harmonic transition-state theory on optB88-vdW//rev-vdW-DF2 run on reaction Ru(MeCp)* + O* → Ru* + cyclo[C(CH3)(O)CHCHCHCH]* on Ru(0001) (remark: the same calculation in rev-vdW-DF2 missed its lab check on barriers; only an estimate, as no saddle converged) finished: log10 k_fwd (s⁻¹ per site, unit coverages) at 200 °C = -7.0, log10 k_fwd (s⁻¹ per site, unit coverages) at 300 °C = -3.8, log10 k_fwd (s⁻¹ per site, unit coverages) at 400 °C = -1.6, base-10 logarithm of the per-site reverse rate constant in s⁻¹ at 300 °C and unit coverages = 10.9